Calculated properties

MgPdF6 (P-31c) by r2SCAN meta-GGA → electron Frohlich coupling 4.85, electron polaron binding 322 meV, mean longitudinal polar phonon 62 meV
GeO (Pmn2_1, orthorhombic) by r²SCAN+rVV10 and r²SCAN → elastic constant (C44) 22.1 GPa, elastic constant (C55) 56.2 GPa, elastic constant (C66) 10.0 GPa